{"compound": "rhombohedral AgLuSeTe", "space_group": "R3m, no. 160", "method": "PET-OMat-S+D3(BJ) (machine-learned potential)", "volume per atom [Å3/atom]": 24.8}
{"compound": "monoclinic Ni5Co4Fe3", "space_group": "P2/m, no. 10", "system": "+1.5% shear strain between [001] and [010]", "method": "MEAM (force field)", "strain energy [meV/atom]": 0.897, "shear component of the stress tensor [GPa]": 1.701}
{"compound": "BiIn2GaO6", "space_group": "R3", "method": "MACE-MPA-0 (machine-learned potential)", "bulk modulus K [GPa]": 131}
{"compound": "cubic lithium selenide", "space_group": "Fm-3m, no. 225", "method": "DFT (LDA)", "polycrystalline shear modulus in the Voigt-Reuss-Hill approximation [GPa]": 29.29, "E_Hill [GPa]": 70.16, "single-crystal elastic constant C11 [GPa]": 73.67, "single-crystal elastic constant C12 [GPa]": 21.20, "single-crystal elastic constant C44 [GPa]": 31.52}
{"compound": "tetragonal Bi2LuO4Br", "space_group": "P4/mmm, no. 123", "system": "on the lattice of NdBi2O4Br", "method": "DFT-PBE", "mean distance to the closest neighbouring atom [Å]": 2.455, "mean Lu-site bond distance (CN = 8) [Å]": 2.390}
{"compound": "KAg2NbS4", "space_group": "I-42m", "method": "DFT-PBE", "enthalpy of formation [eV atom⁻¹]": -0.70}
{"compound": "SnSb2Te4", "system": "sheet, +0.75% biaxial strain in its plane", "method": "DFT (LDA)", "theoretical VBM–CBM gap [eV]": 0.53}
{"compound": "orthorhombic V3C2", "space_group": "Pnma, no. 62", "method": "MACE-MPA-0 (machine-learned potential)", "bulk modulus K [GPa]": 320}
{"compound": "monoclinic ordered GeS0.375Se0.625", "space_group": "C2/m, no. 12", "system": "at 1 GPa", "method": "DFT-r2SCAN", "volume per atom [Å3/atom]": 20.8}
{"compound": "monoclinic HfGeSiO6", "space_group": "P2, no. 3", "method": "r2SCAN+rVV10", "effective mass of electrons [m₀]": 0.60}
{"compound": "1T-tin diselenide", "system": "-2.25% uniaxial strain along [0001]", "method": "r2SCAN+rVV10", "strain energy [meV/atom]": 1.235, "longitudinal stress in uniaxial tension (+) or compression (−) [GPa]": -0.645}
{"compound": "B2 ZnAu", "space_group": "Pm-3m, no. 221", "method": "PET-MAD-S 1.6 (machine-learned potential)", "remark": "without LO-TO splitting", "top zone-centre optical mode [cm^-1]": 132}
{"compound": "CdHgSeTe", "space_group": "R3m", "system": "at 2 GPa", "method": "Stillinger-Weber (force field)", "volume per atom [Å3/atom]": 29.4}
{"compound": "TaHfSe4", "system": "ultrathin sheet, +2% uniaxial strain in its plane, at right angles to a shortest lattice vector", "method": "DFT-PBEsol", "theoretical VBM–CBM gap [eV]": 0.00}
{"compound": "orthorhombic nickel monoboride", "space_group": "Cmcm, no. 63", "method": "r2SCAN+rVV10", "DOS at EF [states/eV per atom]": 0.262, "⟨vF⟩ [10⁵ m/s]": 5.079}
{"compound": "cubic Pb2SrTeO6", "space_group": "Fm-3m, no. 225", "method": "DFT-PBE", "enthalpy of formation [eV atom⁻¹]": -1.44}